DFT results

WS2 [R-3m]
functional: r2SCAN+D3(BJ)
formation energy: -0.68 eV/atom
lab value: WS2 (hexagonal, P63/mmc): formation enthalpy -259.4 kJ/mol (298 K)

cesium rubidium tin oxide (CsRbSn2O3) [R-3m, No. 166]
functional: DFT-HSE06
formation energy: -1.44 eV/atom

barium oxide (BaO4) [P2/m, No. 10]
functional: r2SCAN+D3(BJ)
formation energy: -1.10 eV/atom

zirconium platinum silicide (ZrPtSi3) [P2/m, No. 10]
functional: DFT-r2SCAN
formation energy: -0.67 eV/atom

Ga7AlN4P4 [P3m1]
functional: PET-OMat-S (machine-learned potential)
formation energy: -0.25 eV/atom

SnWS3Se [C2/m]
functional: r2SCAN+D3(BJ)
formation energy: -0.37 eV/atom

Rb2Li2HfTe4 [C2/m]
functional: PET-OMat-S (machine-learned potential)
formation energy: -1.01 eV/atom

C23H12F3NO6S4 [P-1, No. 2]
functional: r2SCAN+D3(BJ)
remark: doubtful: it includes the strain energy of another functional's geometry
formation energy: -0.36 eV/atom